Calculations on an O atom (in C9H17N2O3Zr; bonded to 2 O) of the adsorbed product of the step O-Zr(C5H5)(NMe2)2* + O3 → O-Zr(NMe2)2(C5H5O3)* (earlier: ZrCp(NMe2)3 binds at O-H and loses NMe2 as HNMe2) on hydroxylated monoclinic ZrO2(-111), with 4.5 bridging OH per nm² (coverage 0.75 per nm²) with r²SCAN ΔSCF on r²SCAN+rVV10 geometries (remark: its lab check passed, but had no case like this; the product may have lower forms) yield an O 1s initial-state shift vs. the substrate line of 3.44 eV.